Simulation summary

| crystal | space group | system | theory | result |
|---|---|---|---|---|
| AgPt2Ca2(101) surface | Immm, no. 71 | terminated by Ag over Ca and, on the other side, terminated by Ca over 2 Pt | DFT (r2SCAN) | γ_avg 1.06 J m⁻²; mean tensile surface stress averaged over in-plane directions 1.5 N/m |
| C15 Pd2Sr(110) surface | - | terminated by SrPd over Pd and, on the other side, terminated by Pd over SrPd | DFT (r2SCAN) | γ_avg 1.20 J m⁻²; mean tensile surface stress averaged over in-plane directions 0.6 N/m |
| Ga3Rh(111) surface | P42/mnm, no. 136 | terminated by Ga over 2 Ga and, on the other side, terminated by 2 Ga over Rh | DFT (r2SCAN) | γ_avg 0.91 J m⁻²; mean tensile surface stress averaged over in-plane directions 1.4 N/m |
| D022 VPt3 | I4/mmm | (101) surface, ending in Pt over Pt and V and, on the other side, ending in Pt over V | DFT (r2SCAN) | γ_avg 2.60 J m⁻²; mean tensile surface stress averaged over in-plane directions 2.5 N/m |
| MgZn2O3 | Imm2 | (132) surface, ending in MgZn2O3 over MgZn2O3 | DFT (r2SCAN) | γ_avg 1.28 J m⁻²; mean tensile surface stress averaged over in-plane directions -0.8 N/m |
| CuNiSb2(10-11) surface | P-3m1, no. 164 | terminated by Sb over Cu and, on the other side, terminated by Ni over Sb | DFT (r2SCAN) | γ_avg 0.95 J m⁻²; mean tensile surface stress averaged over in-plane directions 0.8 N/m |
| PtRh3Y2(0001) surface | R-3m, no. 166 | terminated by Pt over Y and, on the other side, terminated by Y over 3 Rh | DFT (r2SCAN) | γ_avg 1.92 J m⁻²; mean tensile surface stress averaged over in-plane directions 3.0 N/m |
| ZnCdGe2P4(110) surface | I-4, no. 82 | terminated by P over ZnGe and, on the other side, terminated by CdGeP2 over P | DFT (r2SCAN) | γ_avg 0.79 J m⁻²; energy separation of unfilled surface states below the conduction-band bottom 0.48 eV; mean tensile surface stress averaged over in-plane directions 0.8 N/m |